Calculated properties

MoO2I adsorbed on the (110) facet of Mo5Si3 with Si as the terminating layer by optB88-vdW//rev-vdW-DF2 (remark: the same calculation in rev-vdW-DF2 missed its lab check on binding energies) -> adsorption free energy in the harmonic approximation at 200 °C and 10 Pa -2.88 eV, adsorption free energy in the harmonic approximation at 300 °C and 10 Pa -2.56 eV, adsorption free energy in the harmonic approximation at 400 °C and 10 Pa -2.25 eV
a-In–Ga–Zn–O with cation ratio In:Ga:Zn = 4:1:1, O atom (bonded to 2 In, 1 Ga and 1 Zn; to 2 In and 1 Ga without the defect; 3.44 Å from the defect) at an O vacancy holding two H (charge +2; as one H on metal and a hydroxyl; the missing O was bonded to 2 In, 1 Ga and 1 Zn; nearest metals In at 1.6 Å, Ga at 2.4 Å, In at 2.5 Å, Zn at 2.8 Å and In at 3.7 Å) by DFT (r2SCAN) (remark: not checked against measurements; a learned potential made the glass; without the cell's charged background, about 0.2 eV higher per unit of positive charge; with the core hole its sign may differ) -> O 1s BE shift (initial state only) vs. mean O BE of the defect-free film 0.99 eV, O 1s BE shift (initial state only, same atom, defective minus pristine) 0.97 eV
an isolated pair of neutral H and Hf atoms, lowest electronic state found, head-on collision, by centre-of-mass energy by scalar-relativistic CCSD(T) (remark: not checked against measurements; lacks spin-orbit coupling, which matters here) -> minimum approach distance at an energy of 1 eV 1.238 Å, minimum approach distance at an energy of 3 eV 1.149 Å, minimum approach distance at an energy of 10 eV 0.971 Å, minimum approach distance at an energy of 30 eV 0.761 Å, minimum approach distance at an energy of 100 eV 0.539 Å
a-In–Ga–Zn–O with cation ratio In:Ga:Zn = 2:1:1, Ga atom (bonded to 4 O at 1.81 to 1.88 Å), quenched structure 6, no defects by r2SCAN with semicore states (remark: such values missed their lab check; a learned potential made the glass) -> ⁷¹Ga quadrupole coupling C_Q (eQV_zz/h) 13.0 MHz